We ran PET-MAD-S 1.6 (machine-learned potential) on MoRu5Al4 [P4/mmm] and found that its lowest zone-center optical phonon frequency (negative if imaginary) is 75.70 1/cm.

We ran DFT (r2SCAN) on YNi4Sn [Cmmm] and found that its lowest zone-center optical phonon frequency (negative if imaginary) is 91.99 1/cm.

We ran rVV10 on LiSO3F [C2/m] and found that its lowest zone-center optical phonon frequency (negative if imaginary) is 10.12 1/cm.

We ran hybrid DFT (HSE06) on Sr2SnO3Se [Ama2] and found that its lowest zone-center optical phonon frequency (negative if imaginary) is -71.64 1/cm.

When MnAl [Pm-3m] (+1.6% biaxial strain in the (110) plane) is calculated with DFT-LDA, the lowest zone-center optical phonon frequency (negative if imaginary) is 321.6 1/cm.

We ran DFT (PBEsol) on Y3PdAg2 [P4/mmm] and found that its lowest zone-center optical phonon frequency (negative if imaginary) is 59.83 1/cm, its phonon-limited basal-plane resistivity at 300 K is 19.91 μΩ cm, its c-axis electron-phonon resistivity at 300 K is 22.93 μΩ cm, its electron-phonon coupling strength λ is 0.438 and its average distance an electron travels between collisions at 300 K is 5.632 nm.

When Sc2N [P-3m1] is calculated with SevenNet-l3i5 (machine-learned potential), the lowest zone-center optical phonon frequency (negative if imaginary) is 156.6 1/cm.

When Ba3Mg2Cu2Bi4 [P-3m1] is calculated with hybrid DFT (HSE06), the lowest zone-center optical phonon frequency (negative if imaginary) is 32.54 1/cm.

We ran DFT (PBEsol) on Mo4W5 [P-3m1] (+1.5% shear strain between [1-100] and [0001]) and found that its lowest zone-center optical phonon frequency (negative if imaginary) is 116.4 1/cm.

We ran DFT (r2SCAN) on gamma-Ge3N4 and found that its lowest zone-center optical phonon frequency (negative if imaginary) is 153.9 1/cm, its κl,avg (300 K) is 53.53 W/(m·K) and its isotopically pure lattice thermal conductivity κ_pure at 300 K, averaged over x, y and z is 57.66 W/(m·K).

When AlSnTe3 [P-31m] (+2% biaxial strain in the (0001) plane, other dimensions held) is calculated with DFT-LDA, the lowest zone-center optical phonon frequency (negative if imaginary) is 33.13 1/cm.

We ran DFT (PBEsol) on NaCl-type MgSe (+4.5% biaxial strain in the (110) plane) and found that its lowest zone-center optical phonon frequency (negative if imaginary) is 102.2 1/cm, its ε∞ (isotropic average) is 6.843 and its mean long-wavelength refractive index is 2.616. Measurements on unstrained MgSe (halite type, Fm-3m) find a refractive index of 2.48 (at 589 nm). Measurements on unstrained MgSe (rock-salt, Fm-3m) find an electronic permittivity of 5.95.

When TiNi2In [Fm-3m] is calculated with hybrid DFT (HSE06), the lowest zone-center optical phonon frequency (negative if imaginary) is 104.1 1/cm.

We ran DFT (PBEsol) on LiGaC [F-43m] and found that its lowest zone-center optical phonon frequency (negative if imaginary) is 437.7 1/cm, its ε∞ (isotropic average) is 8.722, its mean long-wavelength refractive index is 2.953 and its optical birefringence (extraordinary minus ordinary) is 0.000.

We ran PET-OMat-S (machine-learned potential) on Mn5Si [Cmmm] and found that its lowest zone-center optical phonon frequency (negative if imaginary) is 153.5 1/cm.

When Sn3ZnO4 [Amm2] (-3% biaxial strain in the (001) plane) is calculated with rVV10, the lowest zone-center optical phonon frequency (negative if imaginary) is 66.97 1/cm.